Simulation summary

Heusler Ru2HfSn
functional: PBE+D3
formation energy: -0.64 eV per atom

CrB-type NiB
functional: r2SCAN meta-GGA
formation energy: -0.24 eV per atom
lab value: formation enthalpy = -46.4 kJ/mol (orthorhombic, 298 K)

tetragonal HgIn2Se4 (space group I-4)
functional: vdW-DF-cx
formation energy: -0.41 eV per atom

monoclinic OsO4 (space group C2/c)
functional: r²SCANh
formation energy: -0.93 eV per atom
lab value: formation enthalpy = -93.6 kcal/mol, or -0.812 eV/atom (298 K)